First-principles data

Compound; Case; Method; Remark; Result
low-density amorphous InGaZnO₄ (5.53 g/cm³); "O atom (bonded to 1 In, 1 Ga and 1 Zn; to 1 In, 1 Ga and 2 Zn without the defect; 2.55 Å from the defect) at an O vacancy (charge 0; the missing O was bonded to 2 In and 1 Ga; nearest metals In at 1.5 Å, In at 2.0 Å, Ga at 2.9 Å, Ga at 3.2 Å and In at 3.2 Å)"; DFT (r2SCAN); "such values missed their lab check; a learned potential made the glass"; "quadrupole coupling C_Q of ¹⁷O 4.96 MHz; field-gradient asymmetry η 0.77"
a-In–Ga–Zn–O with cation ratio In:Ga:Zn = 4:2:3; "O atom (bonded to 2 In and 1 Ga; 1.86 Å from the defect) at interstitial H (charge -1; as a hydroxyl; nearest metals In at 2.4 Å, In at 2.5 Å, Ga at 2.9 Å, Ga at 2.9 Å and In at 3.1 Å)"; LAK on r2SCAN geometries; "such values missed their lab check; a learned potential made the glass; it may ionize in a larger cell; metals trap two of the electrons, and in HSE06 such forms are almost never as stable as charge +1; includes a lasting rearrangement of the glass"; quadrupole coupling C_Q of ¹⁷O 3.32 MHz
amorphous In-Ga-Zn oxide (In:Ga:Zn = 1:3:2); "O atom (bonded to 2 In and 2 Ga; 3.69 Å from the defect) at interstitial H (charge +1; as a hydroxyl; nearest metals Ga at 2.5 Å, Zn at 2.7 Å, In at 2.8 Å, Ga at 3.4 Å and Ga at 3.4 Å)"; HSE06 on r2SCAN geometries; "such values missed their lab check; a learned potential made the glass"; quadrupole coupling C_Q of ¹⁷O 1.49 MHz
amorphous In-Ga-Zn oxide (In:Ga:Zn = 1:4:1); O atom (bonded to 1 In, 1 Ga and 2 Zn at 1.85 to 2.28 Å), defect-free, quenched sample 1; HSE06 on r2SCAN geometries; "such values missed their lab check; a learned potential made the glass"; quadrupole coupling C_Q of ¹⁷O -3.22 MHz
amorphous ternary oxide containing indium and zinc in a mole ratio of 1 to 1; O atom (bonded to 2 In and 1 Zn at 1.91 to 2.10 Å), defect-free, quenched sample 4; r2SCAN with semicore states; "such values missed their lab check; a learned potential made the glass"; quadrupole coupling C_Q of ¹⁷O 3.94 MHz
In₂O₃ in the amorphous state; O atom (bonded to 4 In at 2.08 to 2.26 Å), defect-free, quenched sample 1; DFT (r2SCAN); "such values missed their lab check; a learned potential made the glass"; "quadrupole coupling C_Q of ¹⁷O 2.02 MHz; field-gradient asymmetry η 0.19"
a-In–Ga–Zn–O with cation ratio In:Ga:Zn = 3:1:2; "O atom (bonded to 2 In, 1 Ga and 1 Zn; 2.88 Å from the defect) at interstitial H (charge +1; as a hydroxyl; nearest metals Ga at 2.7 Å, In at 2.8 Å, In at 2.8 Å, In at 2.8 Å and Zn at 2.9 Å)"; HSE06 on r2SCAN geometries; "such values missed their lab check; a learned potential made the glass; includes a lasting rearrangement of the glass; the sign means little, as η is near 1"; quadrupole coupling C_Q of ¹⁷O -3.90 MHz